Tl₂HgCl₃F (Immm, No. 71) by r2SCAN+rVV10 => Vzz at the Tl nucleus -5.48 ×10²¹ V/m², EFG asymmetry parameter η at the Tl site 0.56, Vzz at the F nucleus 12.7 ×10²¹ V/m², EFG asymmetry parameter η at the F site 0.06